DFT results

Calculations on InMe3 adsorbed on bare Si(100), with buckled dimers (p(2×2)) (coverage 0.85 per nm², reacted: split into InCH3 (on Si) and 2 × CH3 (on Si), 2 In-C bonds opened) with rev-vdW-DF2//r2SCAN+rVV10 (remark: the same calculation in r2SCAN+rVV10 missed its lab check; other products may be lower) yield an energy change on reactive adsorption of the gas-phase molecule (negative if exothermic) of -4.62 eV. Calculations on an O atom (bonded to 1 Ga and 3 Zn; 3.57 Å from the defect) at an O vacancy (charge 0; the missing O was bonded to 4 Zn; nearest metals Zn at 1.4 Å, Zn at 1.9 Å, Zn at 1.9 Å, Ga at 3.3 Å and Zn at 3.5 Å) in amorphous Ga-Zn-O with Ga:Zn = 1:5 with r2SCAN meta-GGA (remark: not checked against measurements; a learned potential made the glass; with the core hole its sign may differ) yield an O 1s XPS binding energy shift (initial-state approximation) referenced to the mean of all O sites in the defect-free film of -0.30 eV and an initial-state O 1s core-level shift (CLS) from the same atom's binding energy in the pristine structure of -0.14 eV. With r2SCAN on r2SCAN+rVV10 geometries, we obtain for the reaction B-N + HF → B-F + H-N of one molecule with one B-N bond in amorphous sp²-bonded BN (at one 1.48 Å bond picked for a low transition state, with the attacked B bonded to 3 N, and the leaving N to 3 B at angles of 102° and 143° to the bond) (remark: the same calculation in r2SCAN+rVV10 missed its lab check on reaction energies; the glass is a bond-switching model; other bonds change too) a reaction energy relative to the gas-phase molecule and the pristine glass (negative = exothermic) of -2.66 eV. With HSE06 on r2SCAN geometries, we obtain for an O atom (neighbours Ga at 1.84 Å (which has 4 O), Zn at 2.00 Å (4 O), In at 2.09 Å (4 O); 2.84 Å from the defect) at an O vacancy (charge +1; the missing O was bonded to 2 In and 1 Ga; nearest metals In at 1.7 Å, Ga at 1.9 Å, In at 2.3 Å, Ga at 3.7 Å and Ga at 3.7 Å) in amorphous InGaZnO4 (remark: not checked against measurements; a learned potential made the glass; this form is never the stable one in HSE06) a Fermi contact coupling A_iso of ¹⁷O of -18.2 MHz, a ¹⁷O hyperfine tensor eigenvalue closest to zero of -9.7 MHz, an intermediate-magnitude principal value of the ¹⁷O hyperfine tensor of -10.0 MHz and a principal value of A(¹⁷O) with the largest magnitude of -34.8 MHz.